## Sr2Rh3ZnSb4 in P-4m2
r²SCAN results
formation energy per atom: -0.71 eV atom⁻¹

## K2Cu2OsO6 in R-3m
r2SCAN+U results
formation energy per atom: -1.26 eV atom⁻¹

## Cs4NaU3O12 in Im-3m
r²SCAN results
formation energy per atom: -2.78 eV atom⁻¹

## BaPbGeS4 in P2_1/m, monoclinic
r2SCAN+rVV10 results
formation energy per atom: -1.16 eV atom⁻¹

## Cu3SeAt in Cm, monoclinic
r2SCAN+rVV10 results
formation energy per atom: -0.06 eV atom⁻¹

## Tl2YbP4O12 in I-4, tetragonal
r²SCAN results
formation energy per atom: -2.32 eV atom⁻¹

## BiMnNbO5 in P-1, triclinic
r2SCAN+U results
formation energy per atom: -2.26 eV atom⁻¹

## Ag3Zn3Ga in P-1, triclinic
r²SCAN results
formation energy per atom: 0.00 eV atom⁻¹

## ordered Na0.5Li0.5AcTe2 in P2/m, monoclinic
r2SCAN+rVV10 results
formation energy per atom: -1.61 eV atom⁻¹

## K3Ac2NpS6 in C2/m, monoclinic
r2SCAN+rVV10 results
formation energy per atom: -2.10 eV atom⁻¹

## Ni8GaSb2 in C2/m, monoclinic
r²SCAN results
formation energy per atom: -0.09 eV atom⁻¹

## Sr5Cu3 in I4/mcm, tetragonal
r²SCAN results
formation energy per atom: 0.02 eV atom⁻¹